Computed values

compound, space group, experiment, functional, result
tetragonal nickel gallium rhodium oxide (NiGaRhO4), P4_122, -, r2SCAN+U shifted to the HSE06 gap, refractive index at 589 nm (across c) 2.29; refractive index at 589 nm (along c) 2.31
monoclinic MnPdAsO6, C2/c, -, r2SCAN+U shifted to the HSE06 gap, refractive index at 589 nm (along b) 2.96; refractive index at 589 nm (at 38° from c) 3.13; refractive index at 589 nm (at 36° from a) 3.21
RbYHgS3, Cmcm, -, r2SCAN+rVV10 shifted to the HSE06 gap, refractive index at 589 nm (along a) 2.39; refractive index at 589 nm (along b) 2.29; refractive index at 589 nm (along c) 2.53
monoclinic PbHBrF2, P2_1/m, -, r2SCAN shifted to the HSE06 gap + spin-orbit coupling, refractive index at 589 nm (along b) 2.02; refractive index at 589 nm (nearly perpendicular to the ab plane) 2.11; refractive index at 589 nm (at 6° from a) 2.29
monoclinic potassium lithium cerium sulfide (K2Li2CeS4), C2/m, -, r2SCAN shifted to the HSE06 gap, refractive index at 589 nm (nearly perpendicular to the ab plane) 2.19; refractive index at 589 nm (at 10° from a) 2.39; refractive index at 589 nm (along b) 2.42
BiCrUO6, P-31c, -, r2SCAN+U shifted to the HSE06 gap, refractive index at 589 nm (across c) 2.43; refractive index at 589 nm (along c) 2.31
monoclinic Be3(AsO4)2·2H2O, C2/c, -, r2SCAN shifted to the HSE06 gap, refractive index at 589 nm (at 45° from c) 1.61; refractive index at 589 nm (at 41° from a) 1.62; refractive index at 589 nm (along b) 1.63
monoclinic potassium neodymium protactinium selenide (K2Nd2PaSe6), C2/m, -, r2SCAN+rVV10 shifted to the HSE06 gap, refractive index at 589 nm (perpendicular to the ab plane) 2.17; refractive index at 589 nm (along b) 2.59; refractive index at 589 nm (along a) 2.59
Li4BiRhO6, C2, -, r2SCAN shifted to the HSE06 gap, refractive index at 589 nm (perpendicular to the ab plane) 2.16; refractive index at 589 nm (along b) 2.82; refractive index at 589 nm (along a) 2.85
trigonal beryllium telluride (BeTe), P-3m1, BeTe (F-43m): refractive index 2.65 (at 589 nm), r2SCAN shifted to the HSE06 gap + spin-orbit coupling, refractive index at 589 nm (across c) 2.75; refractive index at 589 nm (along c) 2.69
rhombohedral lanthanum copper fluoride (LaCuF6), R-3m, -, r2SCAN shifted to the HSE06 gap, refractive index at 589 nm (across c) 1.77; refractive index at 589 nm (along c) 1.90
triclinic MgFe4(PO4)4, P-1, -, r2SCAN+U shifted to the HSE06 gap, refractive index at 589 nm (at 46° from a) 1.87; refractive index at 589 nm (at 43° from c) 1.90; refractive index at 589 nm (at 5° from b) 1.99